With GGA-PBEsol, we obtain for In$_2$ZnCuY (#107) a volume of 20.0 Å³ per atom.
Calculations on Y2GaAl (P4/mmm) with GGA-PBEsol yield a volume of 22.3 Å³ per atom.
Calculations on CdI2-type NiO$_2$ (+3% uniaxial strain along [0001], other dimensions held) with optB86b-vdW (remark: doubtful: it relaxed to a cell whose proportions differ from the given one's by over 8%) yield a hole mass (harmonic mean over directions) of 3.479 m_e, an energy relative to the unstrained cell of 0.573 meV/atom and a uniaxial stress, positive in tension of 1.068 GPa.
Calculations on AlIn$_2$P$_2$As (#156) (+1.6% biaxial strain in the (0001) plane, other dimensions held) with GGA-PBEsol yield a mean electron mass of 0.05 electron masses.
Calculations on Fe$_3$Mn (#225) with HSE yield a net moment of 2.95 μB per atom.
Calculations on Al$_5$NiPdBa (#44) with GGA-PBEsol yield a volume of 18.7 Å³ per atom.
Calculations on PdCrMo$_2$N (#123) with LDA yield a net moment of 0.00 μB per atom.
With GFN1-xTB (tight binding), we obtain for ordered WS$_{0.75}$Se$_{1.25}$ (#6) (remark: doubtful: it relaxed to a cell whose proportions differ from the given one's by over 8%) a volume of 18.0 Å³ per atom.
Calculations on HfTi$_2$PbO$_6$ (#225) (at 8 GPa) with LAK yield a volume of 11.6 Å³ per atom.
Calculations on AgScS2 (P3m1) with r2SCAN+rVV10 yield a volume of 20.6 Å³ per atom.
Calculations on C$_6$H$_{11}$F$_6$N$_2$P (#14) (at 2 GPa) with r2SCAN+D3(BJ) (remark: without LO-TO splitting) yield a top optical phonon of 3342 cm⁻¹.
With LDA, we obtain for C$_{16}$H$_{11}$IO (#1) a hole mass (harmonic mean over directions) of 2.491 m_e.